Simulation summary

| compound | space group | system | expt. | functional | remark | result |
|---|---|---|---|---|---|---|
| CaCN2 | R-3m | -1% biaxial strain in the (0001) plane | - | r2SCAN | - | hole effective mass (harmonic mean over directions) 0.858 m_e; elastic strain energy 1.007 meV atom⁻¹; average in-plane normal stress (+ tensile, − compressive) -1.146 GPa |
| ordered W0.5Mo0.5S2 | R3m | +3% uniaxial strain along [11-20] | - | PBE+D3(BJ) | - | hole effective mass (harmonic mean over directions) 0.606 m_e; elastic strain energy 9.821 meV atom⁻¹; applied uniaxial stress (σ > 0 for tension) 6.015 GPa |
| ordered Cd0.25Zn0.75S | P3m1 | +1.2% uniaxial strain along [1-100] | - | PBEsol | - | hole effective mass (harmonic mean over directions) 0.466 m_e; elastic strain energy 0.718 meV atom⁻¹; applied uniaxial stress (σ > 0 for tension) 0.941 GPa |
| AgRbO | I4/mmm | -1.5% biaxial strain in the (100) plane, other dimensions held | - | PBEsol | doubtful | hole effective mass (harmonic mean over directions) 3.438 m_e |
| MoW3Se4Te4 | Pmm2 | - | - | GLLB-SC | doubtful | hole effective mass (harmonic mean over directions) 0.533 m_e |
| ordered LiCl0.2Br0.8 | I4/mmm | - | - | PBEsol+D3 | doubtful | hole effective mass (harmonic mean over directions) 1.155 m_e |
| HfZrSr2O6 | Amm2 | - | - | LDA | doubtful | hole effective mass (harmonic mean over directions) 1.317 m_e |
| W4S7Se | P3m1 | - | - | PBE+D3(BJ) | - | hole effective mass (harmonic mean over directions) 0.816 m_e |
| Hf2CaSrO6 | P4/mmm | - | - | PBEsol | doubtful | hole effective mass (harmonic mean over directions) 1.219 m_e |
| ZnK4AsP | R3m | -1.5% uniaxial strain along [11-20] | - | r2SCAN | doubtful | hole effective mass (harmonic mean over directions) 2.409 m_e |
| Ti2Si3C5 | R3m | on the lattice of Zr2Si3C5 | - | r2SCAN | - | hole effective mass (harmonic mean over directions) 0.726 m_e |
| TiZrMn2O6 | R3 | - | - | PBE | - | hole effective mass (harmonic mean over directions) 2.865 m_e; largest local magnetic moment (spin contribution) 4.683 μ_B |
| BaSrTi2O6 | P4/mmm | +2.25% shear strain between [110] and [001] | - | PBE | doubtful | hole effective mass (harmonic mean over directions) 1.207 m_e |
| GaInO3 | R3c | - | - | PBEsol | - | hole effective mass (harmonic mean over directions) 1.507 m_e |
| α-AlF3 | R-3c | on the lattice of GaF3 | - | rSCAN | doubtful | hole effective mass (harmonic mean over directions) 3.369 m_e |
| ordered Mg0.5Zn0.5O | P3m1 | -3.6% biaxial strain in the (0001) plane, other dimensions held | - | AM05 | - | hole effective mass (harmonic mean over directions) 0.865 m_e; elastic strain energy 32.02 meV atom⁻¹; average in-plane normal stress (+ tensile, − compressive) -12.37 GPa |
| ordered Ge0.5Sn0.5I2 | - | 2D sheet, -1.5% biaxial strain in its plane | - | PBE+D3(BJ) | doubtful | hole effective mass (harmonic mean over directions) 1.280 m_e |
| alpha-Si3N4 | P31c | +0.5% uniaxial strain along [1-100] | - | PBEsol | doubtful | hole effective mass (harmonic mean over directions) 1.357 m_e |
| Mo2SeS3 | - | sheet, +2.4% uniaxial strain along a shortest lattice vector, other dimensions held | - | PBEsol | doubtful | hole effective mass (harmonic mean over directions) 3.111 m_e |
| GeTiO4 | Pmn21 | on the lattice of GeSiO4 | - | GLLB-SC | - | hole effective mass (harmonic mean over directions) 1.835 m_e |
| ordered Sc0.5In0.5N | Pmm2 | -1.5% biaxial strain in the (001) plane | - | SCAN | doubtful | hole effective mass (harmonic mean over directions) 0.713 m_e |
| TiBaO3 | I4/m | +2% biaxial strain in the (001) plane | - | AM05 | doubtful | hole effective mass (harmonic mean over directions) 2.420 m_e |
| AlB4N5 | Cm | - | - | rev-vdW-DF2 | doubtful | hole effective mass (harmonic mean over directions) 1.092 m_e |
| 8H-ZnS | P63mc | at 4 GPa | ZnS (phase not stated) at ambient pressure: hole mass 0.59 m_e | PBEsol | - | hole effective mass (harmonic mean over directions) 0.396 m_e |
| GaAl2InO6 | R3 | +1% biaxial strain in the (0001) plane | - | PBE+D3 | doubtful | hole effective mass (harmonic mean over directions) 1.775 m_e |
| chalcopyrite ZnGeP2 | I-42d | - | hole mass 0.5 m_e (260 to 430 K, transport) | PBEsol | - | hole effective mass (harmonic mean over directions) 0.201 m_e |
| ScCuSiO4 | I212121 | at 3 GPa | - | rSCAN | - | hole effective mass (harmonic mean over directions) 3.363 m_e |
| Al3AsSb2 | P3m1 | - | - | r2SCAN | - | hole effective mass (harmonic mean over directions) 0.206 m_e |
| LaSbIn2O6 | P-3m1 | - | - | WC | - | hole effective mass (harmonic mean over directions) 1.605 m_e |
| TiSnPb2O6 | Fm-3m | - | - | PBEsol | - | hole effective mass (harmonic mean over directions) 0.527 m_e |
| SrF2 | Pnma | - | - | LDA | - | hole effective mass (harmonic mean over directions) 2.086 m_e |
| ordered GaSe0.5S0.5 | P-6m2 | -3.6% biaxial strain in the (0001) plane | - | LDA | - | hole effective mass (harmonic mean over directions) 0.343 m_e; elastic strain energy 27.36 meV atom⁻¹; average in-plane normal stress (+ tensile, − compressive) -5.626 GPa |